Within DFT (r2SCAN), Bi2Te3O12 (space group No. 15) is found to have a bulk elastic modulus of 84 GPa.